First-principles data

At the mBEEF level, the (110) surface of CaTcF6 (Fm-3m, cubic) (8.8 Å film) shows an E_vac − EF of 5.5 eV.
At the HSE06 level, the (10-11) surface of Hf10Ga6N (P-31m, trigonal) (8.7 Å film) shows an E_vac − EF of 3.6 eV.
At the optB88-vdW level, a (001) thin film of SrMg6La5 (about 8 Å thick ({110} on the underlying cubic axes), with Lu for the outermost La) shows an E_vac − EF of 2.9 eV.
At the r2SCAN+rVV10 level, the (11-20) surface of Co5Cu2 (R-3m, rhombohedral) (3.7 Å film) shows an E_vac − EF of 4.4 eV.